Computed values

crystal, space group, case, theory, remark, electron affinity [eV]
La₂YScO₆(010) surface, "P2₁/c, No. 14", 5.9 Å film, r2SCAN, -, 1.86
Al₂GeS(110) surface, "I-42d, No. 122", 7.9 Å film, WC, -, 4.20
TbAgTe₂(100) surface, "P-42₁m, No. 113", 3.5 Å film, HSE06, not the ground state, 3.93
In₂GaTeSe₂, -, free-standing 2D crystal, HSE06, doubtful, 3.78